{"formula": "NH3BH3", "sg": "Pmn21", "xc": "hybrid DFT (HSE06)", "calculated E_gap [eV]": 7.43}
{"formula": "CsSmW2O8", "sg": "P-3m1", "xc": "hybrid DFT (HSE06)", "remark": "4f levels left out", "calculated E_gap [eV]": 6.16}
{"formula": "Rb2SbO(OH)5", "sg": "P-1", "xc": "hybrid DFT (HSE06)", "calculated E_gap [eV]": 4.97}
{"formula": "Ag2PdP2O7", "sg": "C2/c", "xc": "hybrid DFT (HSE06)", "calculated E_gap [eV]": 3.14}
{"formula": "RbMnVO4", "sg": "P63", "xc": "r2SCAN+U", "calculated E_gap [eV]": 2.75}
{"formula": "Sr2Eu(BO3)2", "sg": "C2/m", "xc": "DFT (r2SCAN)", "calculated E_gap [eV]": 0.00}
{"formula": "LiMnSnS4", "sg": "Imma", "xc": "hybrid DFT (HSE06)", "calculated E_gap [eV]": 1.00}
{"formula": "KAc(NH2)4", "sg": "C2/c", "xc": "hybrid DFT (HSE06)", "calculated E_gap [eV]": 3.75}
{"formula": "Rb3AlF6", "sg": "C2/m", "xc": "DFT (r2SCAN)", "calculated E_gap [eV]": 7.23}
{"formula": "Zr(O2)(SO4)", "sg": "Pnma", "xc": "hybrid DFT (HSE06)", "calculated E_gap [eV]": 4.17}
{"formula": "GdY3Ni4", "sg": "Pm", "xc": "DFT (r2SCAN)", "calculated E_gap [eV]": 0.00}
{"formula": "Sr2PO3N", "sg": "Pnma", "xc": "hybrid DFT (HSE06)", "calculated E_gap [eV]": 5.25}
{"formula": "Ba5Re3O15Cl", "sg": "P6_3cm", "xc": "hybrid DFT (HSE06)", "calculated E_gap [eV]": 4.12}
{"formula": "C10H8CdClN3O2", "sg": "P-1", "xc": "r2SCAN+rVV10", "calculated E_gap [eV]": 3.02}
{"formula": "KMnIrP2", "sg": "I-4m2", "xc": "hybrid DFT (HSE06)", "calculated E_gap [eV]": 0.00}
{"formula": "La2Pt3Ge4Si", "sg": "P-4m2", "xc": "hybrid DFT (HSE06)", "calculated E_gap [eV]": 0.00}